When Co₄As₁₁Te in No. 8 is calculated with DFT (r2SCAN), the shear modulus G is 82 GPa and the modulus of elasticity is 199 GPa.
We ran DFT (r2SCAN) on NbVP₂S₆ in No. 5 and found that its ΔHf is -0.69 eV atom⁻¹.